Calculated properties

Formula, Symmetry, System, Method, Remark, Result
Ti2AlC, "P63/mmc, #194", "N_i, most stable site, N next to 3 Al and 2 Ti", r2SCAN, -, Bader charge on N -2.31 e; N Bader volume 14.8 Å3
CH3CH2CH adsorbed on η2-CuAl(001) terminated by Al and Cu (axes b < c < a), -, -, r²SCAN+rVV10//rev-vdW-DF2, the same calculation in rev-vdW-DF2 missed its lab check, ΔEf [CH4(g)/H2(g) reference] 2.31 eV
rock salt-type GaN:Fe (8.33% of cations), -, "stress-free, one quasi-random Ga44Fe4N48 cell", PBEsol, the same calculation in HSE06 missed its lab check; a structure wasn't relaxed in its final electronic state; an electronic state is unsure, calculated band gap (counting any defect levels) 0.00 eV
alpha-quartz silica, -, "Ga_Si-Zr_Si, net spin 2 μB at charge +1 and 1 μB at charge 0, in a metastable form at charge 0", HSE06, it has rearranged away from the named sites; the same atoms are lower as another defect, "mass-weighted displacement ΔQ between charge states +1 and 0 14.41 amu^½ Å; max. atomic displacement, +1/0 1.29 Å"
bilayer of α-In2Se3-type Al2Te3 (fourfold side down) on α-In2Se3-type Al2Te3 (fourfold side up) with its upper layer shifted 5/12 of the cell's long diagonal from AcBbA AbBcA stacking, -, "sites lettered from the bottom, anions in capitals, AcBbA BcCaB is at 1/3", r²SCAN+rVV10, not checked against measurements, E_rel w.r.t. AcBbA BcCaB stacking 9.29 meV per unit cell; interlayer distance between facing atomic planes 3.655 Å; electrostatic potential offset between vacuum plateaus (top minus bottom) -8.1 mV
subsurface interstitial N under the Si-terminated C49-TiSi2(021) surface, -, "axes a < c < b, 1.2 N atoms/nm², most stable site 2.37 to 4.73 Å deep", rev-vdW-DF2, the real surface would probably be partly covered by its own adatoms, max. host atom displacement 0.39 Å; strain energy in the host matrix 0.79 eV
amorphous In-Zn-O with In:Zn = 2:1, -, "O atom (bonded to 3 In and 1 Zn; 3.31 Å from the defect) at an O vacancy holding one H (charge -1; as H on metal; the missing O was bonded to 4 In; nearest metals In at 1.7 Å, In at 2.4 Å, In at 2.5 Å, In at 2.5 Å and Zn at 2.8 Å)", r2SCAN, "such values missed their lab check; a learned potential made the glass; it may ionize in a larger cell; metals trap two of the electrons, and in HSE06 such forms are almost never as stable as charge +1; includes a lasting rearrangement of the glass; the sign means little, as η is near 1", ¹⁷O QCC (C_Q) 1.66 MHz; EFG asymmetry parameter η 0.97
α-Al2O3(0001) fluorinated with 5.1 nm⁻² terminal F and 5.1 nm⁻² bridging F, -, "recoil ejection of Al from the surface, kick along the outward normal to the Al atom, which has 5 Al-O and 1 Al-F bonds to the surface and lies 3.24 Å below the highest atom, 1.37 nm² cell at 0 K, one trajectory after a recoil of 24.94 eV", r²SCAN molecular dynamics, -, instantaneous restoring force experienced by Al at time 33.89 fs 3.89 eV/Å; instantaneous restoring force experienced by Al at time 39.78 fs 1.68 eV/Å; instantaneous restoring force experienced by Al at time 47.28 fs 0.94 eV/Å; instantaneous restoring force experienced by Al at time 55.07 fs 0.96 eV/Å; instantaneous restoring force experienced by Al at time 61.79 fs 0.82 eV/Å; instantaneous restoring force experienced by Al at time 70.11 fs 0.58 eV/Å
CuCl (110) surface, -, "reaction CuI* → Cu vacancy + CuI(g) at a top Cu atom (originally bonded to 3 Cl), 1.60 nm² cell", rev-vdW-DF2//r²SCAN+rVV10, "not checked against measurements; the whole slab distorted, so it may not be the real surface", E_des(etch product) 2.68 eV
amorphous Ga-Zn-O with Ga:Zn = 1:5, -, "Zn atom (bonded to 4 O; 3.09 Å from the defect) at interstitial H (charge +1; as a hydroxyl; nearest metals Zn at 2.4 Å, Ga at 2.5 Å, Zn at 2.6 Å, Ga at 2.6 Å and Zn at 2.8 Å)", r2SCAN, "not checked against measurements; a learned potential made the glass; without the cell's charged background, about 0.2 eV higher per unit of positive charge; with the core hole its sign may differ", "initial-state ΔBE(Zn 1s) vs. the Zn mean in the defect-free film -0.07 eV; Zn 1s binding energy shift without final-state effects, relative to the same atom in the absence of the defect 0.17 eV"
"initially bare Ir(111), after adsorbing 3.9 O per nm²", -, "reaction H2O(g) → O(surface) + H2(g), 0.76 nm² cell", rev-vdW-DF2//r²SCAN+rVV10, r2SCAN+rVV10 missed its lab check, "cumulative average reaction energy up to this coverage, starting from zero 0.56 eV"
niobium disilicide, "P6222, #180", "Cu diffusion by exchange with a vacancy, on Si's site, paired with a vacancy of Si", RPBE on r²SCAN geometries, the same calculation in r2SCAN missed its lab check, Q at fixed vacancy concentration 0.80 eV
amorphous In-Ga oxide (In:Ga = 1:5), -, "O atom (bonded to 1 In and 2 Ga at 1.84 to 2.09 Å), defect-free, quenched sample 3", r2SCAN, such values missed their lab check; a learned potential made the glass, ¹⁷O QCC (C_Q) 4.81 MHz; EFG asymmetry parameter η 0.33
TiN(001)/a-HfO2/a-SiO2/TiN(001) with 1.7 nm⁻² of excess O, -, O atom (bonded to 2 Hf at 2.05 to 2.14 Å and 1 Ti at 2.06 Å; 2.8 Å from the defect's centre; 2.1 Å into the amorphous HfO2 from the electrode's outer plane) at an N vacancy (in the electrode's outer plane against the amorphous HfO2) in a stack, r²SCAN ΔSCF, "atoms' shifts narrowly missed their lab check; one small model of the interface; the stack has a lower, rebuilt form; the shift's zero is unsure by a few tenths of an eV", O 1s binding energy shift with respect to the average in defect-free amorphous HfO2 at 3–5.5 Å from the metal -0.71 eV
amorphous In-Zn-O with In:Zn = 1:3, -, "O atom (bonded to 1 In and 3 Zn; 3.34 Å from the defect) at an O vacancy holding one H (charge +1; as H on metal; the missing O was bonded to 2 In and 2 Zn; nearest metals Zn at 1.9 Å, Zn at 2.2 Å, In at 2.4 Å, In at 2.4 Å and Zn at 3.1 Å)", LAK on r²SCAN geometries, such values missed their lab check; a learned potential made the glass, ¹⁷O QCC (C_Q) -2.49 MHz
rock salt-type ZnS:Ca (41.7% of cations), -, "stress-free, one quasi-random Zn28Ca20S48 cell", HSE06 on r²SCAN+rVV10 geometries, this method missed its lab check, calculated band gap (counting any defect levels) 3.16 eV
vacuum-separated Hf0.5Zr0.5O2 (001) slab containing 6 cation planes and constructed from the non-centrosymmetric orthorhombic structure (space group Pca2_1), -, "polar axis c, Hf and Zr in alternate planes, 1×2 cell, with 2 × (OH⁻ added on the positive face and H⁺ added on the negative face), doped with 1 Be for Hf and 1 O vacancy per 53 Å² cell, dopants in the outermost cation layer at the polarization's positive face", r²SCAN+rVV10, this method missed its lab check; includes a lasting rearrangement of the host; the doped film is only metastable with the dopants in the middle; includes a rearrangement of a face with the dopants in the middle, "segregation energy of Be from the film's middle, negative if favorable -1.343 eV per Be"
monoclinic HfO2, P21/c, "Pd on Hf's site, charge +2, spin 1, about C1 symmetry, nucleus: O with 3 Hf at 2.16 to 2.22 Å, 2.61 Å from the atom with the most spin", PBEsol on HSE06 geometries, -, Fermi contact hyperfine coupling a_iso of ¹⁷O -12.0 MHz; anisotropic ¹⁷O hyperfine coupling constant b (A∥ = a + 2b) -42.3 MHz; e²qQ/h for ¹⁷O -7.96 MHz; N↑ − N↓ in the atom's Voronoi cell 0.553 electrons
"aqueous conversion of [NiCl(H2O)5]²⁺ (octahedral, doublet) to [NiCl(H2O)5]²⁺ (octahedral, quartet)", -, -, r²SCAN-D4/SMD//B3LYP-D4 with no outer waters, not checked against measurements; spin-contaminated, ΔG°(25 °C) 28.0 kJ/mol
the reaction Hf(MeCp)(NH2)* → Hf(MeCp)* + NH2* on Hf/N-terminated HfN(100), -, -, harmonic transition-state theory on rev-vdW-DF2, this method missed its lab check on barriers, "log10(kf/s⁻¹) at 200 °C -3.0; log10(kf/s⁻¹) at 300 °C -0.2; log10(kf/s⁻¹) at 400 °C 1.8; log10 of the site-normalized backward rate constant in s⁻¹ at unit coverages, 300 °C 10.7"
In on Si's site with added H near the interface of pseudomorphic Si0.75Ge0.25 on Si(001), -, 3.4 Å into the Si0.75Ge0.25 from interface 1, HISS, one site in one model; shallow levels aren't counted, stable charge from the valence band maximum to the conduction band minimum of Si0.75Ge0.25 0.00 e
"thermal ALD ZrAl3 grown on Al-terminated (110) D0₂₃ ZrAl3 with ZrBr4, AlCl3 and H2 dosed in that order", -, "doses: 10 Pa for 2 s then 100 Pa for 10 s then 100 Pa for 10 s, with 5 s purges", a mean-field microkinetic model on rev-vdW-DF2 (worse than guessing on published processes), "this model missed its lab check; no growth of ZrAl3, with solid ZrCl2 favoured; that may be false, as this functional puts deposition too far uphill", net Al deposition per ALD cycle at 200 °C 0.00 atoms/nm²; net Zr deposition per ALD cycle at 200 °C 0.00 atoms/nm²
"amorphous multicomponent oxide with In, Ga and Zn cations in a mole ratio of 2:1:2", -, "O atom (bonded to 2 In, 1 Ga and 1 Zn; 3.13 Å from the defect) at an O vacancy with one H 2.2 Å away (charge -1; as H on metal; the missing O was bonded to 1 In and 3 Zn; the metals nearest to the vacant site are Zn at 1.5 Å, In at 1.9 Å, Zn at 2.4 Å, Zn at 2.5 Å and Zn at 3.7 Å)", r2SCAN, "not checked against measurements; a learned potential made the glass; metals trap two of the electrons, and in HSE06 such forms are almost never as stable as charge +1; without the cell's charged background, about 0.2 eV higher per unit of positive charge; with the core hole its sign may differ", "initial-state ΔBE(O 1s) vs. the O mean in the defect-free film -0.27 eV; O 1s binding energy shift without final-state effects, relative to the same atom in the absence of the defect -0.03 eV"
short-circuited W(110)/ZrO2(001)/W(110) capacitor with a polar Pca2_1 film, -, "8 cation planes thick, bcc W strained to fit the film, abrupt single-domain model, polarization counted from cubic fluorite, with 1/2 O removed and 1/2 N added for each outermost cation at its top interface, polarized toward the top interface", RPBE on r²SCAN+rVV10 geometries, not checked against measurements; includes any change in the interface's reconstruction, "energy change from the stoichiometric interface (relative to O2 and N2 at 0 K, uncorrected) 1.95 eV per O replaced"
amorphous In2O3, -, "O atom (bonded to 3 In; 3.76 Å from the defect) at interstitial H (charge -1; as H on metal; nearest metals In at 1.9 Å, In at 2.1 Å, In at 2.9 Å, In at 3.3 Å and In at 3.4 Å)", r2SCAN, "not checked against measurements; a learned potential made the glass; usually not the lowest form at this charge; without the cell's charged background, about 0.2 eV higher per unit of positive charge; with the core hole its sign may differ", "initial-state ΔBE(O 1s) vs. the O mean in the defect-free film -0.08 eV; O 1s binding energy shift without final-state effects, relative to the same atom in the absence of the defect 0.14 eV"
gas-phase abstraction Rh(EtCp)(cod) + OH → Rh(cyclo[CH2CH2CHCHCH2CHCHCH])(EtCp) + H2O, -, "cod: 1,5-cyclooctadiene", ωB97M-V//ωB97X-D3(BJ), this method missed its lab check on transition metals' reaction enthalpies, H(products) − H(reactants) at 298 K -120.4 kJ/mol; ΔGr at 1 bar and 100 °C -127.4 kJ/mol; ΔGr at 1 bar and 200 °C -129.4 kJ/mol; ΔGr at 1 bar and 300 °C -131.5 kJ/mol; ΔGr at 1 bar and 400 °C -133.6 kJ/mol
clean (110) surface of AlAs, -, "reaction As4(g) → As4* (adsorption of a growth species), 1.36 nm² cell", RPBE//r²SCAN+rVV10, not checked against measurements, adsorption energy (negative = exothermic) 0.07 eV
gas-phase dissociation NbCl5(OMe2) → NbCl4(OMe2) + Cl, -, -, r²SCAN-D4//ωB97X-D3(BJ), not checked against measurements, dissociation energy at 0 K 3.09 eV
bare Cu(110), -, "ordered monolayer of the amine C4H11N (R-NH2 → RNH2*, R = butyl), 4.46 molecules per nm², 2 per cell", rev-vdW-DF2, -, number of gauche defects in the chains 0 per cell; average number of molecule–surface bonds 1 per molecule; average N–Cu bond length (molecule–surface) 2.10 Å
Ni at the Σ3 (111)[1-10] symmetric tilt grain boundary in fcc Al, -, "most stable interstitial site, one solute atom per 0.83 nm²", r2SCAN, this method missed its lab check; may depend on the cell's size, "solute binding energy relative to a substitutional site in bulk Al, negative if bound 1.11 eV"
amorphous In-Zn-O with In:Zn = 1:2, -, "O atom (bonded to 3 In and 1 Zn; 2.94 Å from the defect) at an O vacancy (charge 0; the missing O was bonded to 5 Zn; nearest metals Zn at 1.7 Å, Zn at 1.8 Å, Zn at 2.0 Å, Zn at 2.1 Å and Zn at 2.5 Å)", r2SCAN, not checked against measurements; a learned potential made the glass; it may ionize in a larger cell; with the core hole its sign may differ, "initial-state ΔBE(O 1s) vs. the O mean in the defect-free film 0.11 eV; O 1s binding energy shift without final-state effects, relative to the same atom in the absence of the defect -0.13 eV"
hexagonal La2O3(0001) hydroxylated to 10.0 OH/nm², -, "reaction O-H* + O-Zr(NEtMe)3* → (O)2Zr(NEtMe)2* + HNEtMe (later ligand exchange; following O-H* + Zr(NEtMe)4 → O-Zr(NEtMe)3* + HNEtMe; the grafted Zr is bonded to one O and one OH of the surface), 1.20 nm² cell", transition-state theory on HSE06-D3(BJ)//r²SCAN+rVV10, r2SCAN+rVV10 missed its lab check on barriers, log10 of k in 1/s for the activated step at a temperature of 100 °C 10.5; log10 of k in 1/s for the activated step at a temperature of 200 °C 11.0; log10 of k in 1/s for the activated step at a temperature of 300 °C 11.3; log10 of k in 1/s for the activated step at a temperature of 400 °C 11.5